Simulation summary

compound, symmetry, system, functional, remark, result
Ge2Sb4S3Te5, Cm, "Al substituting for Ge (site 2 of 2), 1 in 6", HSE06, "doubtful: the moment doesn't fit the electron count, so bands are partly filled on this k-mesh", computed HOMO-LUMO energy gap ΔEHL 0.000 eV; cell spin magnetic moment 0.500 μB; maximum site-projected spin moment 0.178 μB
naquite (FeSi), -, -, PBEsol, -, computed HOMO-LUMO energy gap ΔEHL 0.140 eV